DFT results

rev-vdW-DF2 predicts that the reaction IrCl3* → IrCl2* + Cl* on Si-terminated IrSi(011) (axes b < a < c) precovered with 19.1 Ir per nm² (1.57 nm² cell) (remark: the surface itself rearranges) has a length of the breaking Ir-Cl bond in the transition state of 2.91 Å, an imaginary frequency of the transition state (magnitude, rigid slab) of 48 1/cm, a net Bader charge of the adsorbate at the transition state of -0.75 e and a zero-point energy correction to the forward activation energy of -0.01 eV.